Simulation summary

compound	case	theory	remark	intensity-weighted mean harmonic frequency [cm^-1]
α-cristobalite SiO2(101) with 4.9 single silanols per nm²	band of the bend of OH bonded to Si (4 modes per cell) at the reacting site after the step O-H* + SiMe3Cl → O-SiMe2Cl* + CH4, 1.6 nm² cell	PBEsol	such values missed their lab check in r2SCAN+rVV10; the product may have lower forms	895